Compound & Space group & Functional & me* [m₀] \\
\hline
ordered MgSn0.5Ge0.5O3 & R3, rhombohedral & r²SCAN & 0.33 \\